Simulation summary

We ran PBEsol on HSE06 geometries on a chlorine–hydrogen defect pair (Cl$_{O}$–H$_{i}$) in α-Al$_2$O$_3$ (+1 charge state, S = 1/2, symmetry close to C1) (remark: this charge is never the stable one) and found that its net spin on all the Al atoms is 0.04 electrons, its net spin on all the Cl atoms is 0.00 electrons, its net spin on all the H atoms is 0.59 electrons and its net spin on all the O atoms is 0.37 electrons.